First-principles data

TiRuNbN3 (space group P3m1) | PET-OMat-S (machine-learned potential) | bulk modulus: 248 GPa
V2MnCoSb2 (space group R3m) | DFT (r2SCAN) | bulk modulus: 168 GPa
SrZrN2 (space group R-3m), -2.4% biaxial strain in the (0001) plane, other dimensions held | PET-MAD-S 1.6 (machine-learned potential) | lowest optical phonon at the zone centre (negative if imaginary): 122.8 cm⁻¹
Ag6MgO4 (space group P6_3mc) | MACE-MPA-0 (machine-learned potential) (remark: without LO-TO splitting) | highest zone-center phonon: 530 cm⁻¹
Na5InS4 (space group P2_1/m), +0.75% biaxial strain parallel to (010) | DFT-PBEsol | hole mass (harmonic mean over directions): 0.646 m_e | energy relative to the unstrained cell: 0.127 meV/atom | mean in-plane stress, positive in tension: 0.262 GPa
rutile SnO2 | DFT (LDA) | lowest optical phonon at the zone centre (negative if imaginary): 30.65 cm⁻¹
Li3PS2Se2 (space group P2_1) | PET-OMAD-S (machine-learned potential) | volume: 20.7 Å³ per atom
TiNbC (space group P3m1) | SevenNet-0 (machine-learned potential) | volume: 13.7 Å³ per atom
Fe2CoNi (space group P-6m2), +2% biaxial strain parallel to (11-20) | DFT-PBEsol | strain normal to the (11-20) plane: -1.635 %
AlCu (space group R-3m) | AM05 | density of states within about 0.2 eV of the Fermi level: 0.300 states/eV per atom | mean Fermi velocity: 9.477 10⁵ m/s
SmNiCd4 (space group Cmcm) | DFT-PBE | formation energy: -0.21 eV per atom
Cu3Au-type Ni3Mn, (111)-plane biaxial strain: +1%, cell clamped out of plane | DFT-PBEsol | density of states within about 0.2 eV of the Fermi level: 1.109 states/eV per atom | spin polarisation near the Fermi level: 7.67 % | largest spin moment on one atom: 3.111 μB | energy relative to the unstrained cell: 3.153 meV/atom | mean in-plane stress, positive in tension: 4.774 GPa; vs observed: unstrained Ni3Mn (Pm-3m): ordered moment 3.18 μB (powder, for Mn, ordered, W = 0.905, neutron diffraction)
BaLa3As3S (space group P-6m2) | hybrid DFT (HSE06) | calculated smallest direct gap: 1.692 eV
Cs2KNi2F9 (space group P6_3/mmc) | PBE+U | calculated gap between filled and empty bands at the mesh's k-points, which can be wider than the band gap (0 if under 0.1 eV): 2.46 eV
Ba2LaNbO6 (space group C2/m), -2% biaxial strain in the (001) plane | PET-OMAD-S+D3(BJ) (machine-learned potential) | energy relative to the unstrained cell: 5.163 meV/atom | mean in-plane stress, positive in tension: -2.809 GPa
InGaSSe, 2D sheet | HSE06@PBE | ionization energy: 6.27 eV